The recoil ejection of H from the surface of rearranged form of amorphous HfO2 with F, then modified (added HF: 0.8 per nm²) (single trajectory, H bonded to 1 surface O atom and 2.64 Å lower than the highest atom, given 7.959 eV of kinetic energy along the outward normal, 1.19 nm² supercell, T = 0 K) was studied in r2SCAN molecular dynamics (remark: a learned potential made the glass), where its upward displacement of the H atom at 1.39 fs equals 0.54 Å, its upward displacement of the H atom at 2.85 fs equals 1.07 Å, its upward displacement of the H atom at 4.53 fs equals 1.58 Å, its upward displacement of the H atom at 6.55 fs equals 2.04 Å, its upward displacement of the H atom at 9.23 fs equals 2.52 Å and its upward displacement of the H atom at 12.5 fs equals 3.00 Å.